Ti4TaCo3 in P4/mmm, tetragonal, +1.6% uniaxial strain along [110], other dimensions held by PBEsol → density of states within about 0.2 eV of the Fermi level 1.019 states/eV per atom, energy relative to the unstrained cell 2.706 meV/atom, uniaxial stress, positive in tension 3.939 GPa
CaLa2Te3 in P-3m1, +1.8% shear strain between [0001] and [1-100] by HSE03 (remark: without LO-TO splitting) → highest zone-center phonon frequency 174 cm⁻¹
MgFeNi2C in P4/mmm, tetragonal, -1.5% uniaxial strain along [100] by r2SCAN (remark: doubtful) → volume 11.1 Å³ per atom
InAuO2 in P6_3/mmc, hexagonal by SevenNet-0 (machine-learned potential) → lowest optical phonon at the zone centre (negative if imaginary) 18.85 cm⁻¹
MgCu2Ga2S5 in Cm, monoclinic by PET-OMat-S (machine-learned potential) → volume 19.9 Å³ per atom
Sc2SeP in R3m, rhombohedral by PBEsol → resistivity at 300 K 29.4 μΩ cm
ordered In0.4Al0.6As0.8Sb0.2 in Cm, monoclinic by r2SCAN → formation energy -0.46 eV per atom
TiCoS2 in P-31m by WC (remark: doubtful: it includes the strain energy of another functional's geometry) → energy of mixing from TiS and CoS in the P63/mmc structure 123.4 meV/atom